First-principles data

Q: What does DFT-PBEsol give for the neutral point defect Si$_{Mg}$ in ordered Mg$_{0.5}$Zn$_{0.5}$SiO$_{3}$ (space group R3, No. 146) (40-atom cell)?
A: The mean outward shift of the defect site's first shell of neighbours is 0.078 Å and the largest shift of a host atom is 0.213 Å.

Q: What does DFT-PBE give for the neutral point defect V$_{Cd}$ (site 4 of 4) in Cd$_{4}$Hg$_{2}$SSe$_{5}$ (space group P3m1, No. 156) (36-atom cell)?
A: The mean outward shift of the defect site's first shell of neighbours is -0.166 Å and the largest shift of a host atom is 0.251 Å.

Task: estimate the DFT-PBE result for a neutral Ta vacancy in TaNb3C3 (space group R3m) (under +1.5% of biaxial strain in the (0001) plane (on the ordered crystal's own axes), 28-atom cell).
Answer: mean outward shift of the defect site's first shell of neighbours -0.002 Å and largest shift of a host atom 0.115 Å

Task: estimate the rev-vdW-DF2 result for the neutral point defect V$_{Pt}$ in HfPtSe$_{4}$ (space group P$\bar{3}$m1, No. 164) (24-atom cell).
Answer: mean outward shift of the defect site's first shell of neighbours -0.137 Å and largest shift of a host atom 0.764 Å

Q: What does DFT-r2SCAN give for the neutral point defect V$_{Sb}$ (site 1 of 2) in ordered InP$_{0.4}$As$_{0.2}$Sb$_{0.4}$ (space group P1, No. 1) (30-atom cell)?
A: The mean outward shift of the defect site's first shell of neighbours is -0.445 Å and the largest shift of a host atom is 0.669 Å.

Q: What does DFT-PBE give for the neutral point defect V$_{I}$ in TlI (space group I4/mmm, No. 139) (under +1% of biaxial strain in the (001) plane, 32-atom cell)?
A: The mean outward shift of the defect site's first shell of neighbours is 0.111 Å and the largest shift of a host atom is 0.121 Å.

Q: What does DFT-PBE give for a neutral In vacancy in HgAlInS2Se2 (space group C2) (35-atom cell)?
A: The mean outward shift of the defect site's first shell of neighbours is -0.580 Å and the largest shift of a host atom is 1.033 Å.

Q: What does DFT-PBE give for the neutral point defect Sn$_{Ag}$ in Li$_{2}$AgSn (space group Fm$\bar{3}$m, No. 225) (32-atom cell)?
A: The mean outward shift of the defect site's first shell of neighbours is 0.052 Å and the largest shift of a host atom is 0.056 Å.

Q: What does DFT-PBE give for the neutral point defect V$_{N}$ (next to 3 Si) in ordered Ge$_{1.5}$Si$_{1.5}$N$_{4}$ (space group R3, No. 146) (28-atom cell)?
A: The mean outward shift of the defect site's first shell of neighbours is 0.009 Å and the largest shift of a host atom is 0.127 Å.

Q: What does DFT-r2SCAN give for neutral V_Mg (next to 2 As and 3 Br) in Mg4AsBr3Cl2 (space group P31m, no. 157) (calculated in a cell of 30 atoms)?
A: The mean outward shift of the defect site's first shell of neighbours is 0.086 Å and the largest shift of a host atom is 0.228 Å.

Q: What does DFT-PBE give for the neutral point defect V$_{S}$ in ordered PbS$_{0.5}$Se$_{0.5}$ (space group R$\bar{3}$m, No. 166) (28-atom cell)?
A: The mean outward shift of the defect site's first shell of neighbours is -0.015 Å and the largest shift of a host atom is 0.071 Å.

Task: estimate the DFT-PBEsol result for the neutral point defect Zr$_{Mo}$ in ZrMoN$_{2}$ (space group P$\bar{6}$m2, No. 187) (36-atom cell).
Answer: mean outward shift of the defect site's first shell of neighbours 0.070 Å and largest shift of a host atom 0.071 Å

Q: What does DFT-r2SCAN give for the neutral point defect Ga$_{In}$ (site 1 of 4) in In$_{2}$GaP$_{3}$ (space group P3m1, No. 156) (36-atom cell)?
A: The mean outward shift of the defect site's first shell of neighbours is -0.141 Å and the largest shift of a host atom is 0.172 Å.

Q: What does DFT-PBE give for the neutral point defect Al$_{In}$ in ordered Al$_{0.75}$In$_{0.25}$Sb (space group P$\bar{4}$3m, No. 215) (32-atom cell)?
A: The mean outward shift of the defect site's first shell of neighbours is -0.125 Å and the largest shift of a host atom is 0.125 Å.

Task: estimate the DFT-PBE result for a neutral O vacancy (site 2 of 4) in Ba3TaTi2O9 (space group P4/mmm) (30-atom cell).
Answer: mean outward shift of the defect site's first shell of neighbours 0.182 Å and largest shift of a host atom 0.182 Å

Task: estimate the DFT-PBE result for a neutral Pt vacancy in L10 NiPt (space group P4/mmm) (32-atom cell).
Answer: mean outward shift of the defect site's first shell of neighbours -0.057 Å and largest shift of a host atom 0.065 Å

Task: estimate the DFT-PBE result for the neutral point defect V$_{N}$ (next to 1 Al and 3 Ga) in GaAlNP (space group P3m1, No. 156) (36-atom cell).
Answer: mean outward shift of the defect site's first shell of neighbours 0.056 Å and largest shift of a host atom 0.122 Å

Task: estimate the DFT-PBE result for the neutral point defect V$_{Ti}$ in TiSiO$_{4}$ (space group Cmmm, No. 65) (24-atom cell).
Answer: mean outward shift of the defect site's first shell of neighbours 0.105 Å and largest shift of a host atom 0.241 Å

Q: What does DFT (LDA) give for neutral antisite Rb on the K sublattice in rhombohedral KRbBrI (space group R3m, rhombohedral) (28-atom simulation cell)?
A: The mean outward shift of the defect site's first shell of neighbours is 0.080 Å and the largest shift of a host atom is 0.086 Å.

Task: estimate the DFT-PBE result for a neutral Te vacancy (4-fold site) in MgY2Te4 (space group P-6m2) (28-atom cell).
Answer: mean outward shift of the defect site's first shell of neighbours -0.268 Å and largest shift of a host atom 0.552 Å

Q: What does DFT (LDA) give for the neutral point defect V$_{Y}$ in Cs$_{2}$AgYF$_{6}$ (space group Fm$\bar{3}$m, No. 225) (40-atom cell)?
A: The mean outward shift of the defect site's first shell of neighbours is 0.343 Å and the largest shift of a host atom is 0.343 Å.

Q: What does DFT-PBEsol give for a neutral Sb-on-Pd antisite (4-fold site) in LaPd2Sb2 (space group P4/nmm) (30-atom cell)?
A: The mean outward shift of the defect site's first shell of neighbours is 0.310 Å and the largest shift of a host atom is 0.336 Å.

Q: What does DFT-PBE give for the neutral point defect V$_{Ga}$ (site 2 of 2) in GaAl$_{2}$N$_{3}$ (space group Cm, No. 8) (24-atom cell)?
A: The mean outward shift of the defect site's first shell of neighbours is 0.161 Å and the largest shift of a host atom is 0.194 Å.

Task: estimate the DFT-PBE result for the neutral point defect Ti$_{Pb}$ in ordered PbZr$_{0.5}$Ti$_{0.5}$O$_{3}$ (space group P4mm, No. 99) (30-atom cell).
Answer: mean outward shift of the defect site's first shell of neighbours -0.168 Å and largest shift of a host atom 0.309 Å